According to DFT-HSE06, Ba2CaNb2O9Sr (space group P-3m1, trigonal) (remark: doubtful: the cell and its end members may not have kept one structure) has a ΔE_mix vs. P-3m1 Ba3SrNb2O9 and P-3m1 Ca3SrNb2O9 of 21.05 meV atom⁻¹.